Calculated properties

Task: estimate the PBEsol on HSE06 geometries result for interstitial tungsten (W_i) in m-HfO2 (charge -1, spin 1/2, about C1 symmetry, nucleus: Hf with 7 O at 2.07 to 2.24 Å, 2.88 Å from the atom with the most spin) (remark: hardly checked against measurements for such a metal; the isotropic part lacks core polarization).
Answer: A_iso(¹⁷⁷Hf) -4.74 MHz and b(¹⁷⁷Hf) in A∥ = a + 2b -0.93 MHz

Q: What does r2SCAN on HSE06 geometries give for carbon on the oxygen site (C_O) in ordered Hf0.5Zr0.5O2 [Pc] (polar orthorhombic phase, Hf and Zr in alternate (001) planes, charge +3, spin 1/2, on the O site with 2 Hf and 2 Zr at a mean 2.19 Å, about C1 symmetry, nucleus: Hf with 6 O at 2.03 to 2.29 Å and 1 C at 2.26 Å, 2.26 Å from the atom with the most spin) (remark: the isotropic part lacks core polarization)?
A: The A_iso(¹⁷⁷Hf) is 37.7 MHz and the b(¹⁷⁷Hf) in A∥ = a + 2b is 10.2 MHz.

Q: What does r2SCAN on HSE06 geometries give for the hafnium vacancy (V_Hf) in zircon-type HfSiO4 (charge +2, spin 1, about C2 symmetry, nucleus: Hf with 8 O at 2.04 to 2.39 Å, 2.34 Å from the atom with the most spin, mean of 2 alike) (remark: the state is in doubt; the isotropic part lacks core polarization)?
A: The A_iso(¹⁷⁷Hf) is -6.26 MHz and the b(¹⁷⁷Hf) in A∥ = a + 2b is -0.29 MHz.